Relaxed structures from a DFT study of Fe on Ga's site next to interstitial Li in Ga2O3 (C2/m)

They can include metastable forms and reference structures, such as a clean host or a free molecule. Learned potentials proposed many of the starting structures, and made any amorphous part.

A periodic cell (FeGa67LiO102, net moment 4 μB), relaxed in DD-r2SCAN (26.5% exact exchange):
171
Lattice="-3.3153 -4.5262 -11.2031 -1.3831 -12.0698 5.6015 -10.7797 6.0349 -5.6015" pbc="T T T"
Ga -13.393 1.515 -15.144
O -12.917 -4.541 -13.405
O -12.959 -1.504 -13.388
O -12.913 1.532 -13.388
Ga -10.076 -3.027 -12.856
Ga -10.078 -0.008 -12.86
O -9.098 -4.539 -12.566
O -9.099 -1.517 -12.566
Ga -13.285 -6.044 -12.255
Ga -13.241 -3.034 -12.248
Ga -13.236 0.024 -12.232
O -11.421 -6.04 -11.574
O -5.335 -4.533 -11.554
O -11.41 -3.01 -11.569
O -11.402 -0.001 -11.558
O -13.466 -7.55 -10.858
O -13.457 -4.528 -10.854
O -7.378 -6.049 -10.819
O -7.373 -3.027 -10.838
O -13.453 -1.503 -10.847
Ga -11.616 -10.588 -10.186
Ga -11.609 -7.549 -10.175
Ga -5.485 -6.024 -10.157
Ga -11.614 -4.512 -10.173
Ga -5.495 -3.012 -10.162
Ga -11.585 -1.499 -10.158
Ga -11.591 1.52 -10.145
O -9.717 -7.546 -9.861
O -9.73 -4.479 -9.879
O -3.596 -6.031 -9.828
O -9.694 -1.498 -9.84
O -9.706 1.502 -9.828
Ga -8.791 -9.101 -9.603
Ga -8.789 -5.991 -9.605
Ga -8.706 -3.002 -9.554
Ga -8.7 0.006 -9.56
O -11.962 -9.078 -9.051
O -11.945 -12.091 -9.015
O -11.964 -6.019 -9.047
O -5.818 -4.524 -9.011
O -11.948 -3.004 -9.014
O -5.839 -1.507 -9.013
O -11.941 0.005 -9.007
O -11.926 3.031 -8.995
O -5.754 -7.541 -8.925
Li -7.32 -7.544 -8.094
O -8.25 -9.107 -7.869
O -8.252 -5.981 -7.87
O -8.261 -12.077 -7.791
O -8.26 -3.012 -7.795
O -8.252 0.001 -7.795
Ga -5.384 -10.576 -7.251
Ga -11.553 -9.08 -7.28
Ga -11.551 -6.011 -7.278
Ga -11.48 -3.013 -7.253
Ga -5.391 -1.497 -7.251
Ga -5.383 -4.506 -7.25
Ga -11.479 0 -7.249
Ga -11.482 3.015 -7.233
Ga -5.18 -7.539 -7.13
O -4.396 -12.082 -6.974
O -10.505 -10.553 -6.983
O -10.653 -7.546 -7.033
O -10.511 -4.532 -6.986
O -4.398 -3 -6.967
O -10.494 -1.506 -6.968
O -10.497 1.508 -6.956
O -10.497 4.521 -6.957
O -4.34 -9.107 -6.948
O -4.336 -5.972 -6.943
Ga -8.596 -10.548 -6.654
Ga -8.6 -4.538 -6.658
Ga -8.588 -13.578 -6.633
Ga -2.516 -3.005 -6.622
Ga -8.596 -1.51 -6.641
Ga -8.596 1.501 -6.637
Fe -8.81 -7.544 -6.463
O -6.714 -13.585 -5.958
O -6.706 -10.569 -5.97
O -6.661 -7.541 -6.01
O -6.707 -4.517 -5.974
O -6.716 -1.505 -5.964
O -6.716 1.505 -5.96
O -12.822 -9.06 -5.936
O -12.83 -6.01 -5.944
O -8.758 -2.999 -5.255
O -8.756 -12.088 -5.246
O -8.749 -9.18 -5.184
O -8.752 -5.905 -5.189
O -2.671 -4.518 -5.227
O -2.679 -1.502 -5.233
O -8.757 0.002 -5.25
O -8.759 3.008 -5.244
Ga -6.883 -12.067 -4.565
Ga -6.88 -9.056 -4.584
Ga -12.96 -7.538 -4.56
Ga -6.882 -6.028 -4.588
Ga -6.884 -3.018 -4.575
Ga -6.882 -0.005 -4.568
Ga -6.887 3.005 -4.569
O -11.053 -7.541 -4.252
O -4.983 -15.084 -4.232
O -4.982 -12.071 -4.243
O -4.98 -9.044 -4.243
O -4.982 -6.038 -4.239
O -11.092 -4.512 -4.233
O -4.984 -3.016 -4.238
O -11.072 -1.506 -4.242
O -4.988 -0.007 -4.227
O -11.061 1.509 -4.23
Ga -4.004 -10.558 -3.956
Ga -10.083 -3.016 -3.967
Ga -10.079 -0.004 -3.956
Ga -10.075 3.019 -3.952
Ga -3.998 -13.575 -3.946
Ga -10.094 -9.068 -3.939
Ga -3.99 -7.541 -3.941
Ga -10.095 -6.012 -3.942
Ga -4.006 -4.527 -3.943
Ga -4 -1.513 -3.938
O -7.192 -10.567 -3.409
O -7.23 -7.54 -3.439
O -7.198 -4.516 -3.418
O -7.226 -1.511 -3.421
O -7.228 1.5 -3.411
O -3.539 -13.569 -2.183
O -3.555 -10.555 -2.189
O -9.643 -9.06 -2.18
O -3.547 -7.537 -2.18
O -9.644 -6.041 -2.185
O -3.552 -4.52 -2.176
O -9.631 -3.026 -2.203
O -3.544 -1.515 -2.173
O -3.549 1.504 -2.182
Ga -6.784 -7.535 -1.669
Ga -6.777 -4.521 -1.658
Ga -6.782 -1.513 -1.661
Ga -6.768 -10.552 -1.646
O -5.788 -12.063 -1.354
O -5.792 -9.037 -1.365
O -5.791 -6.031 -1.368
O -11.874 -4.531 -1.363
O -5.791 -3.015 -1.358
Ga -3.905 -12.062 -1.028
Ga -3.899 -9.046 -1.035
Ga -9.985 -7.552 -1.041
Ga -3.897 -6.031 -1.032
Ga -9.979 -4.529 -1.047
Ga -3.903 -3.017 -1.019
Ga -3.889 -0.002 -1.032
O -2.028 -9.042 -0.357
O -8.112 -7.556 -0.374
O -2.025 -6.025 -0.353
O -8.109 -4.533 -0.374
O -2.021 -3.018 -0.318
O -10.156 -6.049 0.349
O -4.073 -10.546 0.363
O -4.063 -7.532 0.364
O -4.067 -4.511 0.383
Ga -2.2 -10.554 1.043
Ga -2.187 -7.544 1.039
Ga -2.172 -4.534 1.045
O -6.416 -6.087 1.324
O -6.379 -9.065 1.366
Ga -5.392 -10.568 1.659
Ga -5.391 -7.562 1.651
O -2.531 -12.069 2.195
O -2.544 -9.046 2.194
O -2.508 -6.032 2.191
Ga -2.078 -12.073 3.955
Ga -2.075 -9.058 3.952

A periodic cell (FeGa67LiO102, charge +2, net moment 4 μB), relaxed in r2SCAN:
171
Lattice="-3.3555 -4.5596 -11.2827 -1.3864 -12.1589 5.6413 -10.8701 6.0794 -5.6413" pbc="T T T"
Ga -13.519 -1.493 -15.263
Ga -13.518 1.544 -15.243
O -13.045 -4.561 -13.505
O -13.085 -1.514 -13.493
O -13.022 1.55 -13.48
Ga -10.162 -0.008 -12.956
Ga -10.144 -3.049 -12.947
O -9.161 -1.521 -12.665
O -9.168 -4.581 -12.644
Ga -13.411 -6.081 -12.34
Ga -13.341 -3.048 -12.33
Ga -13.343 0.033 -12.319
O -11.494 -3.037 -11.652
O -11.526 -6.081 -11.649
O -5.396 -4.585 -11.619
O -11.493 -0.001 -11.644
O -13.6 -7.596 -10.934
O -7.431 -6.131 -10.865
O -13.57 -4.566 -10.937
O -7.435 -3.047 -10.925
O -13.557 -1.518 -10.936
Ga -11.728 -7.607 -10.251
Ga -11.721 -10.661 -10.25
Ga -5.54 -6.027 -10.19
Ga -11.705 -4.558 -10.242
Ga -5.562 -3.02 -10.221
Ga -11.669 -1.519 -10.238
Ga -11.685 1.526 -10.221
O -9.812 -7.61 -9.942
O -3.643 -6.058 -9.896
O -9.798 -4.524 -9.924
O -9.764 -1.513 -9.91
O -9.777 1.516 -9.903
Ga -8.878 -6.055 -9.666
Ga -8.895 -9.16 -9.642
Ga -8.77 -3.027 -9.623
Ga -8.771 0.004 -9.622
O -12.05 -12.177 -9.079
O -12.048 -9.134 -9.095
O -12.046 -6.081 -9.093
O -12.046 -3.037 -9.088
O -5.922 -1.505 -9.072
O -12.04 -0.004 -9.082
O -5.754 -7.556 -8.966
O -5.919 -4.539 -9.046
O -12.043 3.037 -9.049
Li -7.331 -7.602 -8.235
O -8.286 -12.134 -7.864
O -8.37 -9.063 -7.865
O -8.381 -6.145 -7.869
O -8.309 -3.059 -7.85
O -8.307 -0.008 -7.847
Ga -5.423 -10.617 -7.279
Ga -11.633 -9.145 -7.314
Ga -11.63 -6.068 -7.313
Ga -5.437 -4.523 -7.279
Ga -11.563 -3.053 -7.322
Ga -5.449 -1.499 -7.298
Ga -11.551 -0.024 -7.323
Ga -11.555 3.011 -7.29
O -4.461 -12.145 -7.061
Ga -5.215 -7.566 -7.148
O -10.575 -10.63 -7.035
O -4.375 -9.15 -6.995
O -10.67 -7.607 -7.017
O -4.374 -5.992 -6.963
O -10.581 -4.581 -7.031
O -4.449 -3.012 -6.999
O -10.567 -1.54 -7.018
O -10.575 1.496 -6.991
O -10.6 4.544 -6.991
Ga -8.646 -13.671 -6.699
Ga -8.676 -10.635 -6.697
Ga -8.677 -4.565 -6.699
Ga -2.545 -3.024 -6.668
Ga -8.659 -1.532 -6.693
Ga -8.656 1.505 -6.685
Ga -8.864 -7.594 -6.517
O -6.767 -7.59 -6.073
O -6.778 -13.668 -6.001
O -6.79 -10.596 -6.031
O -12.918 -9.12 -5.975
O -12.929 -6.071 -5.986
O -6.795 -4.586 -6.005
O -6.783 -1.527 -5.992
O -6.775 1.516 -5.997
O -8.826 -12.138 -5.296
O -8.854 -9.104 -5.272
O -8.86 -6.087 -5.272
O -2.689 -4.55 -5.257
O -8.838 -3.05 -5.287
O -2.71 -1.519 -5.266
O -8.834 0.001 -5.283
O -8.845 3.022 -5.277
Ga -6.95 -12.153 -4.589
Ga -6.93 -9.108 -4.602
Ga -13.085 -7.598 -4.58
Ga -6.928 -6.075 -4.601
Ga -6.95 -3.041 -4.587
Ga -6.936 -0.008 -4.588
Ga -6.941 3.025 -4.593
O -5.045 -15.19 -4.256
O -5.041 -12.147 -4.292
O -5.023 -9.111 -4.294
O -11.169 -7.598 -4.262
O -5.019 -6.089 -4.258
O -11.178 -4.55 -4.271
O -11.173 -1.51 -4.272
O -11.202 1.519 -4.274
O -5.037 -3.055 -4.242
O -5.028 -0.02 -4.244
Ga -4.056 -13.667 -3.971
Ga -4.038 -10.637 -3.989
Ga -10.194 -9.122 -3.95
Ga -4.011 -7.605 -3.982
Ga -10.204 -6.067 -3.954
Ga -4.03 -4.566 -3.96
Ga -10.175 -3.038 -3.985
Ga -4.037 -1.539 -3.953
Ga -10.152 -0.015 -3.985
O -7.296 -10.622 -3.451
O -7.286 -7.591 -3.457
O -7.303 -4.569 -3.442
O -7.303 -1.527 -3.433
O -7.285 1.509 -3.429
O -3.571 -13.671 -2.2
O -3.572 -10.648 -2.217
O -9.709 -9.124 -2.192
O -3.565 -7.621 -2.211
O -9.721 -6.085 -2.195
O -3.584 -4.561 -2.163
O -9.717 -3.04 -2.211
O -3.548 -1.544 -2.169
O -3.551 1.517 -2.206
Ga -6.835 -10.625 -1.67
Ga -6.835 -7.59 -1.67
Ga -6.847 -4.564 -1.669
Ga -6.835 -1.525 -1.664
O -5.842 -12.143 -1.376
O -5.837 -9.107 -1.385
O -5.831 -6.072 -1.36
O -11.983 -4.558 -1.377
O -5.843 -3.051 -1.356
Ga -3.931 -9.142 -1.064
Ga -3.918 -6.118 -1.077
Ga -10.073 -4.559 -1.05
Ga -3.939 -12.158 -1.042
Ga -10.065 -7.606 -1.039
Ga -3.953 -3.039 -1.025
Ga -3.909 0.006 -1.045
O -2.036 -9.13 -0.378
O -8.176 -7.61 -0.367
O -2.036 -6.118 -0.389
O -8.182 -4.568 -0.367
O -2.02 -3.136 -0.275
O -4.098 -10.629 0.353
O -4.077 -7.575 0.359
O -10.238 -6.086 0.356
O -4.041 -4.532 0.466
Ga -2.217 -10.643 1.05
Ga -2.181 -7.634 0.969
Fe -2.172 -4.558 1.04
O -6.417 -9.135 1.374
O -6.449 -6.127 1.352
Ga -5.426 -10.655 1.664
Ga -5.422 -7.626 1.652
O -2.563 -12.157 2.216
O -2.563 -9.091 2.187
O -2.497 -5.959 2.164
Ga -2.094 -12.165 3.988
Ga -2.098 -9.116 3.964

A periodic cell (FeGa67LiO102, charge +1, net moment 5 μB), relaxed in r2SCAN:
171
Lattice="-3.3555 -4.5596 -11.2827 -1.3864 -12.1589 5.6413 -10.8701 6.0794 -5.6413" pbc="T T T"
Ga -13.512 1.533 -15.248
O -13.024 -4.574 -13.493
O -13.065 -1.511 -13.481
O -13.021 1.547 -13.481
Ga -10.189 -0.013 -12.96
Ga -10.166 -3.05 -12.949
O -9.182 -1.522 -12.664
O -9.189 -4.578 -12.646
Ga -13.406 -6.086 -12.339
Ga -13.347 -3.053 -12.333
Ga -13.351 0.027 -12.318
O -11.527 -6.082 -11.644
O -5.396 -4.572 -11.634
O -11.504 -3.034 -11.642
O -11.502 0.003 -11.634
O -13.594 -7.603 -10.93
O -7.453 -6.108 -10.878
O -13.571 -4.565 -10.925
O -7.445 -3.052 -10.922
O -13.562 -1.513 -10.924
Ga -11.716 -10.66 -10.256
Ga -11.73 -7.601 -10.253
Ga -5.521 -6.066 -10.244
Ga -11.718 -4.549 -10.233
Ga -5.558 -3.039 -10.228
Ga -11.683 -1.512 -10.225
Ga -11.687 1.531 -10.216
O -9.826 -7.597 -9.944
O -3.625 -6.07 -9.901
O -9.814 -4.512 -9.92
O -9.776 -1.507 -9.908
O -9.773 1.524 -9.918
Ga -8.886 -9.149 -9.694
Ga -8.89 -6.043 -9.681
Ga -8.781 -3.019 -9.624
Ga -8.776 0.007 -9.623
O -12.056 -12.177 -9.087
O -12.056 -9.131 -9.102
O -12.054 -6.075 -9.088
O -5.904 -4.571 -9.071
O -12.055 -3.029 -9.074
O -5.914 -1.52 -9.078
O -12.039 0.007 -9.071
O -12.04 3.048 -9.061
O -5.757 -7.598 -9.005
Li -7.336 -7.572 -8.275
O -8.311 -12.177 -7.875
O -8.373 -9.035 -7.902
O -8.392 -6.13 -7.882
O -8.315 -3.05 -7.854
O -8.313 -0.003 -7.85
Ga -5.422 -10.651 -7.3
Ga -11.648 -9.135 -7.323
Ga -11.627 -6.061 -7.312
Ga -5.435 -4.542 -7.303
Ga -11.576 -3.037 -7.303
Ga -5.447 -1.509 -7.305
Ga -11.567 -0.002 -7.3
Ga -11.575 3.037 -7.29
Ga -5.217 -7.595 -7.19
O -4.443 -12.171 -7.02
O -10.607 -10.63 -7.046
O -4.376 -9.171 -6.986
O -10.671 -7.605 -7.021
O -4.38 -6.015 -6.981
O -10.588 -4.568 -7.03
O -4.451 -3.026 -7.014
O -10.577 -1.523 -7.017
O -10.578 1.519 -7.014
O -10.582 4.557 -7.014
Ga -8.663 -13.692 -6.684
Fe -8.678 -10.642 -6.749
Ga -8.68 -4.559 -6.706
Ga -2.549 -3.026 -6.671
Ga -8.667 -1.523 -6.692
Ga -8.667 1.512 -6.687
Ga -8.856 -7.593 -6.533
O -6.766 -7.59 -6.098
O -6.78 -13.678 -6.003
O -6.763 -10.611 -6.007
O -12.925 -9.112 -5.979
O -12.93 -6.066 -5.989
O -6.793 -4.588 -6.025
O -6.781 -1.533 -6.002
O -6.777 1.514 -6.003
O -8.828 -12.172 -5.285
O -8.847 -9.078 -5.268
O -8.858 -6.082 -5.285
O -2.693 -4.548 -5.266
O -8.837 -3.053 -5.294
O -2.718 -1.515 -5.273
O -8.827 -0.008 -5.29
O -8.831 3.033 -5.288
Ga -6.951 -12.156 -4.595
Ga -6.929 -9.118 -4.616
Ga -13.087 -7.592 -4.585
Ga -6.924 -6.078 -4.622
Ga -6.95 -3.042 -4.6
Ga -6.944 -0.007 -4.598
Ga -6.947 3.025 -4.604
O -5.038 -15.198 -4.26
O -5.042 -12.151 -4.27
O -5.024 -9.104 -4.278
O -11.169 -7.592 -4.27
O -5.022 -6.086 -4.274
O -11.173 -4.551 -4.271
O -5.04 -3.054 -4.266
O -11.161 -1.516 -4.265
O -5.039 -0.015 -4.258
O -11.137 1.515 -4.262
Ga -4.053 -13.672 -3.972
Ga -4.044 -10.634 -3.984
Ga -10.189 -9.115 -3.956
Ga -4.014 -7.598 -3.967
Ga -10.196 -6.067 -3.959
Ga -4.034 -4.564 -3.969
Ga -10.17 -3.038 -3.984
Ga -4.049 -1.534 -3.964
Ga -10.15 -0.007 -3.977
Ga -10.153 3.043 -3.977
O -7.303 -10.627 -3.45
O -7.28 -7.592 -3.473
O -7.301 -4.571 -3.459
O -7.304 -1.528 -3.443
O -7.297 1.51 -3.435
O -3.572 -13.67 -2.2
O -3.576 -10.635 -2.21
O -9.699 -9.123 -2.2
O -3.562 -7.594 -2.197
O -9.701 -6.086 -2.204
O -3.574 -4.559 -2.189
O -9.699 -3.049 -2.212
O -3.576 -1.533 -2.187
O -3.575 1.508 -2.203
Ga -6.835 -10.626 -1.673
Ga -6.834 -7.591 -1.686
Ga -6.845 -4.561 -1.683
Ga -6.843 -1.528 -1.671
O -5.845 -12.147 -1.38
O -5.839 -9.107 -1.39
O -5.839 -6.073 -1.375
O -11.969 -4.566 -1.377
O -5.845 -3.047 -1.379
Ga -3.927 -9.119 -1.052
Ga -10.061 -4.564 -1.053
Ga -3.942 -12.15 -1.043
Ga -10.059 -7.606 -1.045
Ga -3.926 -6.08 -1.046
Ga -3.939 -3.045 -1.029
Ga -3.924 -0.008 -1.045
O -2.04 -9.115 -0.356
O -8.168 -7.606 -0.374
O -2.035 -6.07 -0.35
O -8.174 -4.569 -0.371
O -2.035 -3.042 -0.326
O -4.103 -10.63 0.357
O -4.089 -7.588 0.352
O -10.23 -6.085 0.35
O -4.095 -4.54 0.395
Ga -2.216 -10.632 1.049
Ga -2.164 -4.574 1.041
Ga -2.2 -7.598 1.051
O -6.428 -9.141 1.367
O -6.455 -6.126 1.367
Ga -5.43 -7.632 1.634
Ga -5.432 -10.656 1.665
O -2.564 -12.153 2.21
O -2.564 -9.112 2.206
O -2.547 -6.067 2.215
Ga -2.091 -12.163 3.98
Ga -2.088 -9.126 3.976

A periodic cell (FeGa67LiO102, net moment 4 μB), relaxed in r2SCAN:
171
Lattice="-3.3555 -4.5596 -11.2827 -1.3864 -12.1589 5.6413 -10.8701 6.0794 -5.6413" pbc="T T T"
Ga -13.515 1.527 -15.249
O -13.024 -4.575 -13.499
O -13.067 -1.515 -13.483
O -13.02 1.544 -13.483
Ga -10.17 -3.05 -12.95
Ga -10.174 -0.009 -12.955
O -9.185 -4.572 -12.659
O -9.186 -1.528 -12.658
Ga -13.403 -6.089 -12.344
Ga -13.357 -3.056 -12.336
Ga -13.352 0.024 -12.32
O -11.524 -6.084 -11.654
O -5.391 -4.566 -11.633
O -11.512 -3.033 -11.649
O -11.504 -0.001 -11.637
O -13.584 -7.605 -10.937
O -7.45 -6.093 -10.896
O -13.574 -4.562 -10.933
O -7.444 -3.049 -10.918
O -13.57 -1.514 -10.926
Ga -11.718 -10.665 -10.258
Ga -11.71 -7.605 -10.248
Ga -5.54 -6.069 -10.226
Ga -11.716 -4.546 -10.244
Ga -5.55 -3.034 -10.233
Ga -11.687 -1.51 -10.229
Ga -11.693 1.531 -10.215
O -9.805 -7.602 -9.93
O -3.635 -6.075 -9.896
O -9.817 -4.512 -9.948
O -9.781 -1.509 -9.908
O -9.793 1.515 -9.897
Ga -8.871 -9.168 -9.664
Ga -8.869 -6.035 -9.667
Ga -8.785 -3.023 -9.62
Ga -8.779 0.006 -9.626
O -12.058 -12.18 -9.081
O -12.073 -9.144 -9.116
O -12.075 -6.065 -9.111
O -5.885 -4.557 -9.075
O -12.06 -3.026 -9.079
O -5.905 -1.518 -9.078
O -12.054 0.005 -9.072
O -12.041 3.053 -9.059
O -5.813 -7.597 -8.988
Li -7.388 -7.6 -8.139
O -8.327 -9.17 -7.916
O -8.329 -6.03 -7.917
O -8.324 -3.033 -7.851
O -8.317 0.001 -7.85
O -8.326 -12.167 -7.846
Ga -5.434 -10.655 -7.304
Ga -11.65 -9.148 -7.334
Ga -11.648 -6.055 -7.331
Ga -5.434 -4.538 -7.303
Ga -11.58 -3.034 -7.307
Ga -5.442 -1.508 -7.305
Ga -11.577 0.001 -7.302
Ga -11.58 3.038 -7.287
Ga -5.226 -7.594 -7.179
O -10.735 -7.601 -7.085
O -4.439 -12.171 -7.025
O -10.597 -10.632 -7.034
O -4.381 -9.176 -6.999
O -4.377 -6.015 -6.994
O -10.603 -4.565 -7.037
O -4.44 -3.022 -7.019
O -10.585 -1.517 -7.02
O -10.586 1.519 -7.008
O -10.587 4.555 -7.009
Ga -8.663 -13.679 -6.682
Ga -8.672 -10.627 -6.703
Ga -8.677 -4.57 -6.707
Ga -2.544 -3.027 -6.67
Ga -8.671 -1.52 -6.69
Ga -8.67 1.513 -6.687
Fe -8.902 -7.599 -6.503
O -6.726 -7.597 -6.053
O -6.773 -13.684 -5.998
O -6.765 -10.645 -6.011
O -12.926 -9.125 -5.976
O -12.934 -6.056 -5.984
O -6.766 -4.552 -6.015
O -6.775 -1.517 -6.004
O -6.775 1.516 -6.001
O -8.831 -12.176 -5.286
O -2.698 -4.551 -5.266
O -8.833 -3.022 -5.295
O -2.708 -1.513 -5.272
O -8.832 0.001 -5.29
O -8.834 3.03 -5.285
O -8.825 -9.241 -5.229
O -8.828 -5.955 -5.234
Ga -6.941 -12.155 -4.596
Ga -6.939 -9.121 -4.619
Ga -13.068 -7.593 -4.589
Ga -6.94 -6.074 -4.623
Ga -6.943 -3.041 -4.606
Ga -6.94 -0.005 -4.6
Ga -6.945 3.028 -4.601
O -5.026 -15.195 -4.26
O -5.026 -12.159 -4.27
O -5.024 -9.111 -4.271
O -11.147 -7.596 -4.278
O -5.026 -6.083 -4.267
O -11.182 -4.547 -4.261
O -5.028 -3.04 -4.267
O -11.162 -1.518 -4.269
O -5.032 -0.008 -4.255
O -11.151 1.52 -4.258
Ga -4.034 -13.675 -3.972
Ga -4.04 -10.635 -3.981
Ga -10.175 -9.133 -3.966
Ga -4.025 -7.596 -3.967
Ga -10.177 -6.058 -3.97
Ga -4.042 -4.561 -3.968
Ga -10.166 -3.039 -3.993
Ga -4.037 -1.525 -3.963
Ga -10.161 -0.004 -3.982
Ga -10.157 3.041 -3.978
O -7.301 -7.596 -3.465
O -7.262 -10.643 -3.436
O -7.268 -4.552 -3.445
O -7.295 -1.523 -3.446
O -7.297 1.51 -3.437
O -3.561 -13.669 -2.198
O -3.576 -10.633 -2.204
O -9.71 -9.126 -2.197
O -3.568 -7.592 -2.195
O -9.711 -6.086 -2.201
O -3.573 -4.553 -2.19
O -9.699 -3.049 -2.219
O -3.566 -1.527 -2.188
O -3.57 1.514 -2.197
Ga -6.823 -10.63 -1.663
Ga -6.838 -7.591 -1.685
Ga -6.832 -4.556 -1.673
Ga -6.836 -1.524 -1.675
O -5.835 -12.152 -1.366
O -5.839 -9.104 -1.378
O -5.837 -6.076 -1.381
O -11.967 -4.565 -1.375
O -5.838 -3.038 -1.372
Ga -10.063 -7.607 -1.05
Ga -10.057 -4.563 -1.056
Ga -3.936 -12.15 -1.036
Ga -3.931 -9.113 -1.044
Ga -3.929 -6.075 -1.04
Ga -3.936 -3.04 -1.026
Ga -3.921 -0.003 -1.039
O -2.043 -9.109 -0.356
O -8.174 -7.612 -0.376
O -2.04 -6.07 -0.352
O -8.171 -4.567 -0.375
O -2.036 -3.04 -0.318
O -10.234 -6.093 0.348
O -4.104 -10.625 0.363
O -4.094 -7.588 0.364
O -4.099 -4.545 0.385
Ga -2.202 -7.599 1.048
Ga -2.215 -10.631 1.052
Ga -2.186 -4.567 1.055
O -6.463 -6.132 1.335
O -6.427 -9.132 1.377
Ga -5.431 -10.646 1.673
Ga -5.43 -7.618 1.665
O -2.558 -12.157 2.211
O -2.569 -9.112 2.209
O -2.534 -6.076 2.207
Ga -2.089 -12.162 3.981
Ga -2.086 -9.125 3.977
